First-principles data

## PH3/θ-TaN(0001) with a full monolayer of NH on the next-layer N positions, 1.12 intact molecules per nm²
r2SCAN+rVV10 results
remark: an idealized termination
shortest nonbonded distance from adsorbate P to surface H: 2.83 Å
largest change in P-H bond length on adsorption: 0.002 Å